According to optB88-vdW//rev-vdW-DF2, SiN(CH3)2 adsorbed on the Ru/Si-terminated (110) facet of RuSi with CsCl-type structure at an C precoverage of 6.2 per nm² (lateral cell area: 0.97 nm²) (remark: the same calculation in rev-vdW-DF2 missed its lab check on clean surfaces; the surface itself rearranges; the layer rearranges into a higher form than its reference, and a lower one may exist; an adsorbed state may be short-lived; may include a further rebuilding of the surface) has an energy of formation from CH4(g), NH3(g), SiH4(g) and H2(g) of 1.25 eV and a ΔΔE_ads vs. clean surface (positive = weaker binding) of 0.83 eV.
According to optB88-vdW//rev-vdW-DF2, CCCHC(O)CO adsorbed on the Rh (100) facet (remark: the same calculation in rev-vdW-DF2 missed its lab check) has a reaction energy to form it from the gases CH4, H2O and H2 of 6.40 eV.
At the HSE level, interstitial H near the interface of Al2O3 on cation-terminated In0.5Ga0.5As(001) (5.1 Å into the amorphous Al2O3 from interface 1, the upper cation-terminated (001) face of In0.5Ga0.5As against Al2O3, bonded to 1 O at charge +1, bonded to 2 Al at charge -1, Fermi level at the VBM of In0.5Ga0.5As, against H2 molecules) (remark: one site in one model; includes a wider rearrangement of the stack; not checked against measurements) shows a defect formation energy in charge state +1 of -1.76 eV.
According to r²SCAN, a missing O atom near the interface of noncrystalline SiO2 with the β-Ga2O3(-201) surface (3.0 Å into the amorphous SiO2 from interface 1, at a site bonded to 2 Si, Fermi level at the VBM of β-Ga2O3, against O2 molecules) (remark: one site in one model; not checked against measurements) has a defect formation energy in charge state +1 of 4.74 eV and a defect formation energy in charge state 0 of 5.54 eV.
According to r²SCAN, Si on C's site near the interface of nitrided SiO2 on 4H-SiC(11-20) (5.3 Å into the 4H-SiC from interface 2, at a site bonded to 4 Si, Fermi level at the VBM of 4H-SiC, against Si and graphite) (remark: one site in one model; not checked against measurements) has a defect formation energy in charge state +2 of 4.64 eV, a defect formation energy in charge state +1 of 4.25 eV and a defect formation energy in charge state 0 of 4.27 eV.
According to HSE, interstitial O atom in the vicinity of the a-Al2O3/a-In3GaZn2O8 interface (2.9 Å into the amorphous Al2O3 from interface 2, bonded to 2 Al + 1 In at charge +2, bonded to 2 Al + 1 Zn at charge -2, Fermi level at the VBM of amorphous In3GaZn2O8, against O2 molecules) (remark: one site in one model; includes a wider rearrangement of the stack; the defect moves or rebonds away from this site; its depth differs with its charge; not checked against measurements) has a defect formation energy in charge state +2 of -0.45 eV.
According to HSE, oxygen at an interstitial site near the junction of orthorhombic-phase Hf0.5Zr0.5O2(100) and amorphous SiO2 (4.8 Å into the amorphous SiO2 from interface 1, bonded to 2 Si at charge 0, bonded to 2 Si at charge -2, Fermi level at the VBM of orthorhombic Hf0.5Zr0.5O2, against O2 molecules) (remark: one site in one model; the defect moves or rebonds away from this site; not checked against measurements) has a defect formation energy in charge state 0 of 1.84 eV.
At the rev-vdW-DF2 level, CH2 adsorbed on Si-terminated IrSi(011) (axes b < a < c) precovered with 8.9 CH3 per nm² (lateral cell area: 1.57 nm²) (remark: this method missed its lab check on clean surfaces; the layer has a lower arrangement that the search missed) shows a ΔEf [CH4(g)/H2(g) reference] of 1.06 eV and a ΔΔE_ads vs. clean surface (positive = weaker binding) of 0.35 eV.
At the r2SCAN+rVV10//rev-vdW-DF2 level, Al(CH3CH(CH2)CH3)2 adsorbed on Al/Cu-terminated θ-CuAl2(101) (remark: the same calculation in rev-vdW-DF2 missed its lab check) shows a formation energy referenced to solid Al and gas-phase CH4 and H2 of 4.59 eV.
At the rev-vdW-DF2 level, Al(C2H5)3Cl* on Al-terminated Ni2Al3(10-11) (remark: this method missed its lab check) shows an energy of formation from Al(s), CH4(g), HCl(g) and H2(g) of 1.10 eV.
According to RPBE//rev-vdW-DF2, Hf(HBr)(NH2)Br3 on Hf/N-terminated HfN(100) (remark: the same calculation in rev-vdW-DF2 missed its lab check) has an energy of formation from Hf(s), HBr(g), NH3(g) and H2(g) of -7.35 eV.
According to DD-PBE0, H interstitial in amorphous In-Si-O (In:Si = 14:1) (site average, EF at the conduction-band edge, referenced to ½H2) (remark: a learned potential made the glass; not checked against measurements; some of its traps are shallow in r2SCAN, and may ionise in a larger cell) has a formation energy in charge state -1 of 0.88 eV.
According to rev-vdW-DF2, HCO on N(CH3)2-precovered Mo(110) (2.7 N(CH3)2/nm²) (lateral cell area: 1.12 nm²) (remark: this method missed its lab check on clean surfaces) has a reaction energy to form it from the gases CH4, H2O and H2 of 0.15 eV and a ΔΔE_ads vs. clean surface (positive = weaker binding) of -0.04 eV.
According to r2SCAN+rVV10//rev-vdW-DF2, SiCH3 on MnP-type RhSi(011) (axes b < a < c), Si termination, precovered with 13.9 F per nm² (lateral cell area: 1.58 nm²) (remark: the same calculation in rev-vdW-DF2 missed its lab check on clean surfaces; the surface itself rearranges; the layer rearranges into a lower form than its reference; an adsorbed state may be short-lived; the search may have missed a lower arrangement of the layer; may include a further rebuilding of the surface; the layer is metastable) has a reaction energy to form it from the gases CH4, SiH4 and H2 of -0.51 eV and a ΔΔE_ads vs. clean surface (positive = weaker binding) of 0.00 eV.
According to rev-vdW-DF2, Ti(CH3CH(CH3)O)2 adsorbed on Si/Ti-terminated C54-TiSi2(131) (axes a < b < c) (remark: this method missed its lab check) has an energy of formation from Ti(s), CH4(g), H2O(g) and H2(g) of -0.99 eV.
At the HISS level, an interstitial O atom close to the interface of amorphous HfO2 with single-layer WS2 (0.1 Å into the monolayer WS2 from interface 1, bonded to 1 S at charge 0, bonded to 1 H + 1 Hf at charge -2, Fermi level at the VBM of monolayer WS2, against O2 molecules) (remark: one site in one model; not checked against measurements) shows a defect formation energy in charge state 0 of -0.52 eV.